| Formula | Symmetry | System | Method | Result | measured |
|---|---|---|---|---|---|
| GaSb3Se4Te2 | R3m | biaxially strained by -0.8% in the (0001) plane | r2SCAN+rVV10 | lattice constant a 4.008 Å; lattice constant c 58.71 Å; density 6.136 g/cm³; mean distance to the nearest neighbour 2.797 Å; shortest distance from Se to its first shell of neighbours 2.588 Å; longest distance from Se to its first shell of neighbours 2.788 Å | - |
| SnSi9 | Imm2 | - | DFT-PBEsol | lattice constant a 3.912 Å; lattice constant b 19.59 Å; lattice constant c 5.543 Å; density 2.904 g/cm³; mean distance to the nearest neighbour 2.370 Å | - |
| chalcopyrite Ga2AsSb | - | - | DFT-HSE06 | lattice constant a 5.915 Å; lattice constant c 11.79 Å; density 5.414 g/cm³; mean distance to the nearest neighbour 2.520 Å; mean distance from As to its 4 nearest neighbours 2.478 Å | - |
| tetragonal BaO2 | - | - | DFT-HSE06 | lattice constant a 3.804 Å; density 5.667 g/cm³; mean distance to the nearest neighbour 1.877 Å; shortest distance from O to its first shell of neighbours 1.468 Å; longest distance from O to its first shell of neighbours 1.468 Å | a = 3.806, c = 6.841 Å (C11), density 5.43 g/cm³ (tetragonal) |